First-principles data

compound  space group  case  method  mean atomic volume [Å3/atom]
GaInCu2Te4  I-4, No. 82  -  PET-MAD-S 1.6 (machine-learned potential)  30.6
Ba2SrNb2O8  R-3m  -  vdW-DF3-opt2  16.9
AlSrNaH6  F-43m, No. 216  -  PET-MAD-S 1.6 (machine-learned potential)  11.3
Ge3Si  P-4m2  +3% uniaxial strain along [001]  PET-OMAD-S (machine-learned potential)  22.2
Ti2RhPtZn2  P-6m2  -  rev-vdW-DF2  14.6
AuYOSe  P4/nmm, No. 129  -  DFT-r2SCAN  18.3
Ir6CoFe2  P-31m, No. 162  -  TM  13.3
AlPb  P4/mmm  -  PET-OMAD-S (machine-learned potential)  24.1